Simulation summary

compound  system  theory  remark  result
amorphous GaZnO_x (Ga/Zn = 5/1)  O atom (bonded to 3 Ga; 2.60 Å from the defect) at an O vacancy holding one H (charge -1; as H on metal; the missing O was bonded to 2 Ga and 2 Zn; nearest metals Ga at 1.4 Å, Ga at 1.7 Å, Ga at 2.1 Å, Ga at 3.0 Å and Ga at 3.6 Å)  LAK on r2SCAN geometries  such values missed their lab check; a learned potential made the glass; metals trap two of the electrons, and in HSE06 such forms are almost never as stable as charge +1; the sign means little, as η is near 1  C_Q (e²qQ/h) of ¹⁷O 4.50 MHz
non-crystalline In–Ga–Zn oxide with [In]:[Ga]:[Zn] = 3:1:1  O atom (bonded to 2 In and 1 Ga; 2.97 Å from the defect) at an O vacancy holding two H (charge +2; as one H on metal and a hydroxyl; the missing O was bonded to 1 In and 3 Zn; nearest metals In at 2.0 Å, Zn at 2.1 Å, Zn at 2.3 Å, Zn at 2.8 Å and Zn at 3.1 Å)  r²SCAN  such values missed their lab check; a learned potential made the glass  C_Q (e²qQ/h) of ¹⁷O 3.17 MHz; electric field gradient asymmetry parameter 0.51
reduced-density amorphous InGaZnO₄ (ρ = 5.53 g cm⁻³)  O atom (bonded to 2 In and 1 Ga at 1.88 to 2.13 Å), defect-free, quenched sample 4  HSE06 on r2SCAN geometries  such values missed their lab check; a learned potential made the glass  C_Q (e²qQ/h) of ¹⁷O 4.91 MHz
amorphous In-Ga-Zn oxide (In:Ga:Zn = 4:1:1)  O atom (bonded to 4 In; 2.07 Å from the defect) at interstitial H (charge -1; as a hydroxyl; nearest metals In at 2.4 Å, In at 2.5 Å, In at 2.8 Å, In at 2.9 Å and In at 2.9 Å)  HSE06 on r2SCAN geometries  such values missed their lab check; a learned potential made the glass; it may ionize in a larger cell; metals trap two of the electrons, and in HSE06 such forms are almost never as stable as charge +1; includes a lasting rearrangement of the glass  C_Q (e²qQ/h) of ¹⁷O 2.89 MHz
amorphous In-Ga-Zn oxide (In:Ga:Zn = 10:1:1)  O atom (bonded to 3 In and 1 Zn at 2.01 to 2.26 Å), defect-free, quenched sample 4  r2SCAN with semicore states  such values missed their lab check; a learned potential made the glass  C_Q (e²qQ/h) of ¹⁷O -2.69 MHz
amorphous InGaO_x (In/Ga = 1/1)  O atom (bonded to 3 In and 1 Ga; 3.30 Å from the defect) at interstitial H (charge +1; as a hydroxyl; nearest metals Ga at 2.3 Å, Ga at 2.3 Å, Ga at 2.5 Å, Ga at 2.9 Å and In at 3.2 Å)  LAK on r2SCAN geometries  such values missed their lab check; a learned potential made the glass  C_Q (e²qQ/h) of ¹⁷O -3.50 MHz
non-crystalline In–Ga–Zn oxide with [In]:[Ga]:[Zn] = 1:3:6  O atom (bonded to 1 In, 1 Ga and 2 Zn; 2.69 Å from the defect) at an O vacancy holding two H (charge +2; as one H on metal and a hydroxyl; the missing O was bonded to 1 In, 1 Ga and 2 Zn; nearest metals Ga at 1.9 Å, Zn at 2.0 Å, Zn at 2.2 Å, In at 3.1 Å and Ga at 3.5 Å)  HSE06 on r2SCAN geometries  such values missed their lab check; a learned potential made the glass  C_Q (e²qQ/h) of ¹⁷O -3.16 MHz
non-crystalline In–Ga–Zn oxide with [In]:[Ga]:[Zn] = 1:1:2  O atom (bonded to 4 In; 2.86 Å from the defect) at an O vacancy holding two H (charge 0; as two H on metals; the missing O was bonded to 2 In and 2 Zn; nearest metals Zn at 1.8 Å, In at 2.2 Å, In at 2.4 Å, Zn at 3.0 Å and Ga at 3.4 Å)  LAK on r2SCAN geometries  such values missed their lab check; a learned potential made the glass; the sign means little, as η is near 1  C_Q (e²qQ/h) of ¹⁷O 0.97 MHz
non-crystalline In–Ga–Zn oxide with [In]:[Ga]:[Zn] = 1:1:4  O atom (bonded to 1 In and 3 Zn at 1.90 to 2.46 Å), defect-free, quenched sample 1  LAK on r2SCAN geometries  such values missed their lab check; a learned potential made the glass  C_Q (e²qQ/h) of ¹⁷O 2.24 MHz
non-crystalline In–Ga–Zn oxide with [In]:[Ga]:[Zn] = 4:2:3  O atom (bonded to 3 Ga and 1 Zn at 1.86 to 2.31 Å), defect-free, quenched sample 6  r²SCAN  such values missed their lab check; a learned potential made the glass  C_Q (e²qQ/h) of ¹⁷O 2.73 MHz; electric field gradient asymmetry parameter 0.66
non-crystalline In–Ga–Zn oxide with [In]:[Ga]:[Zn] = 1:3:2  O atom (bonded to 1 In, 1 Ga and 1 Zn at 1.80 to 2.11 Å), defect-free, quenched sample 3  HSE06 on r2SCAN geometries  such values missed their lab check; a learned potential made the glass  C_Q (e²qQ/h) of ¹⁷O 5.37 MHz
non-crystalline In–Ga–Zn oxide with [In]:[Ga]:[Zn] = 2:2:1  O atom (bonded to 1 In, 1 Ga and 1 Zn at 1.85 to 2.08 Å), defect-free, quenched sample 4  LAK on r2SCAN geometries  such values missed their lab check; a learned potential made the glass  C_Q (e²qQ/h) of ¹⁷O 4.56 MHz